First-principles data

According to PBEsol + Boltzmann transport with a constant mean free path, Cd₅Au₃ in I4/mcm (cell and coordinates from the r²SCAN meta-GGA) (remark: the same calculation in r2SCAN missed its lab check) has an ordinary weak-field Hall coefficient at 295 K (negative if electron-like) (field along a) of -3.46 ×10⁻¹⁰ m³/C, an ordinary weak-field Hall coefficient at 295 K (negative if electron-like) (field along c) of -8.64 ×10⁻¹⁰ m³/C and an ordinary weak-field Hall coefficient at 295 K (negative if electron-like) (averaged over directions) of -5.19 ×10⁻¹⁰ m³/C.
At the transition-state theory on HSE06-D3(BJ)//r2SCAN+rVV10 level, the reaction aniline → aniline* (which only swaps a proton with the surface) on amorphous HfO2 with 6.7 OH per nm² (1.19 nm² cell, gas at 10 Pa) (remark: r2SCAN+rVV10 missed its lab check on sticking probabilities; one patch of a glass that a learned potential made; other bonds change too; the saddle may be that of another motion; the step only swaps a proton, and leaves the molecule whole; with estimated vibrations) shows a log10 of the reverse rate constant in s⁻¹ (250 °C) of 1.8.
According to a collision-limit estimate on r2SCAN-D4//PBE0-D3(BJ), the gas-phase reaction [ZrPh4]2 → 2 ZrPh4 (remark: not checked against measurements; at the collision or kT/h limit) has a log10 of an upper bound on the high-pressure rate constant in s⁻¹ (200 °C) of 13.0 and a log10 of an upper bound on the high-pressure rate constant in s⁻¹ (300 °C) of 13.1.
At the r2SCAN+rVV10 level, rearranged clean β-Ga₂O₃(010) + 2.9 adsorbed HCl per nm² (surface area of 1.37 nm² per cell) shows a mean Bader charge before the modification (surface Ga bonded to 1 Cl of the added atoms) of 1.90 e, a mean Bader charge after the modification (surface Ga bonded to 1 Cl of the added atoms) of 1.92 e, a mean length of the intact back bonds to O before the modification (surface Ga bonded to 1 Cl of the added atoms) of 1.875 Å and a mean length of the intact back bonds to O after the modification (surface Ga bonded to 1 Cl of the added atoms) of 1.972 Å.
At the ωB97M-V//PBE0-D3(BJ) level, the gas-phase reaction Co(iPrCp)2 → Co(iPrCp) + iPrCp (remark: not checked against measurements; a ground state's spin is unsure) shows a bond dissociation enthalpy at 298 K of 356.4 kJ/mol, a Gibbs energy of reaction at 298 K and 1 bar of 287 kJ/mol, a Gibbs energy of reaction at 500 K and 1 bar of 239 kJ/mol and a Gibbs energy of reaction at 700 K and 1 bar of 192 kJ/mol.
According to HSE06 on r2SCAN+rVV10 geometries, bilayer α-In₂Se₃ with AcBbA BcCaB stacking (tetrahedral sides facing each other) (stacking order: bottom → top, anions: uppercase, applied field: D/ε0 out of plane, positive direction: up, geometry: fixed, step: top vacuum − bottom vacuum, bare field drop: excluded) (remark: not checked against measurements) has an electrostatic potential step at -2 V/nm of -3338.4 mV, an electrostatic potential step at 0 V/nm of 1.3 mV and an electrostatic potential step at 2 V/nm of 3340.9 mV.
At the RPBE-D3//r2SCAN+rVV10 level, CF₂ adsorbed on bare hexagonal La₂O₃(0001) (coverage 0.83 per nm², reacted: split into CO (with O from the surface, on La) and 2 × F (on La), 2 C-F bonds opened) (remark: not checked against measurements; other products may be lower) shows a reactive adsorption energy from the gas (negative if exothermic) of -4.10 eV.
According to ωB97X-D3(BJ), gaseous InEt3 (name: triethylindium) has a Hirshfeld charge on the In atom of 0.57 e and a Hirshfeld charge on each ethyl ligand of -0.19 e.
At the DFT-PBEsol level, randomly distributed substitutional Cu on Al sites in AlIr in Pm-3m (Al-site fraction 12%, overall site fraction 6.1/100) shows a density of 14.0 g/cm³ and a volume change from the perfect crystal with as many sites (uncertain by 0.5 points or more) of -0.7 %.
At the transition-state theory on rev-vdW-DF2//r2SCAN+rVV10 level, the reaction [C4H9S]* + MoO2Cl2 → Cl* + [C4H9S]MoO2Cl at a full inhibitor layer of butanethiol (bound by BuSH → C4H9S* + ½ H2; 6.1 per nm²), less one molecule per cell, on bare Cu(111) (1.48 nm² cell, gas at 10 Pa) (remark: not checked against measurements; from a constrained structure, not a true saddle; the top may be a constrained point on the way into the layer; with estimated vibrations) shows a log10 of the net rate per site in s⁻¹, ignoring competing reactions (250 °C) of 1.3, a log10 of the net rate per site in s⁻¹, ignoring competing reactions (400 °C) of 1.5 and a log10 of the net rate per site in s⁻¹, ignoring competing reactions (550 °C) of 1.2.
At the DFT-r2SCAN level, As at a substitutional site next to As at a substitutional site in diamond cubic elemental silicon in Fd-3m (ground-state configuration in each charge state) (remark: the pair may not be bound) shows a lowest principal value of the elastic dipole (positive if it expands the crystal) (charge +1, Fermi level at the valence band top) of 0.8 eV, a middle principal value of the elastic dipole (positive if it expands the crystal) (charge +1, Fermi level at the valence band top) of 0.8 eV and a highest principal value of the elastic dipole (positive if it expands the crystal) (charge +1, Fermi level at the valence band top) of 9.8 eV.
At the LAK on r2SCAN geometries level, GaN (P63mc) with Si on 6.25% of the N sites (2.7×10²¹ cm⁻³) (periodic array of neutral dopants, at the undoped r2SCAN lattice, no spin-orbit coupling) (remark: not checked against measurements; the valence band edge is ill-defined) shows a calculated mean energy of the lowest minority-spin impurity band in the gap (above the valence band edge) of 0.24 eV, a calculated bottom of the lowest minority-spin impurity band in the gap (above the valence band edge) of -0.36 eV, a calculated top of the lowest minority-spin impurity band in the gap (above the valence band edge) of 0.67 eV, a filling of the lowest minority-spin impurity band in the gap of 100 %, a share on Si of the lowest minority-spin impurity band in the gap of 22 % and a share on Si's neighbors of the lowest minority-spin impurity band in the gap of 34 %.
According to PBE0-D3(BJ) on r2SCAN+rVV10 geometries, the reaction B-O + NH3 → B-NH2 + H-O of one molecule with one B-O bond in borosilicate glass with an atomic ratio B:Si = 4:15 (modeled as Si₃₀B₈O₇₂) (one representative 1.36 Å B–O bond in a 145° B–O–Si linkage, with 3 O ligands on the attacked B and 1 B and 1 Si on the leaving O) (remark: not checked against measurements; the glass is a bond-switching model; other bonds change too) has an energy of the molecule beside the bond before it reacts (relative to the free gas and the empty glass) of -1.03 eV.
At the DFT-r2SCAN level, polar orthorhombic (Pca21) HfO2 with Si on 6.25% of the cation sites and uncompensated vacancies on 3.12% of the O sites (stress-free, one quasi-random Hf30Si2O62 cell, single domain, axis 1 the long one and 3 along the polarization as counted from fluorite) (remark: not checked against measurements) shows an elastic constant C44 of 90 GPa, an elastic constant C55 of 71 GPa and an elastic constant C66 of 110 GPa.
At the r2SCAN ΔSCF on r2SCAN+rVV10 geometries level, a surface O atom (bonded to 2 H and Zn; donating an H bond to Cl, donating an H bond to O; 0.2 Å below the adsorbate-free surface's top heavy atom) beside reacted HCl (split into Cl (on In) and H (on O)) on OH-terminated amorphous InGaZnO₄ (6.9 OH nm⁻²) (surface coverage 0.86 nm⁻²) (remark: its lab check passed, but had no case like this; one small patch, and a learned potential made the glass; the surface is metastable, as it has a lower form; other products may be lower) shows a core-level O 1s binding energy (from the vacuum level of the adsorbate-free surface, calibrated to one measured line) of 537.42 eV, a core-level O 1s binding-energy shift (relative to the substrate's own line) of 2.87 eV, an initial-state part of the O 1s shift (relative to the substrate's own line) of 0.91 eV and a final-state (screening) part of the O 1s shift (relative to the substrate's own line) of 1.96 eV.
At the transition-state theory with Eckart tunneling on ωB97M-V//ωB97X-D3(BJ) level, the gas-phase ligand exchange Cu(acac)2 + SiH2Cl2 → CuH(acac) + SiHCl2OC(CH3)(CHC(CH3)(O)) (acac: acetylacetonate) (remark: not checked against measurements) shows a log10 of the reaction probability per collision (100 °C, high-pressure limit) of -12.8, a log10 of the reaction probability per collision (200 °C, high-pressure limit) of -11.4, a log10 of the reaction probability per collision (300 °C, high-pressure limit) of -10.6 and a log10 of the reaction probability per collision (400 °C, high-pressure limit) of -9.9.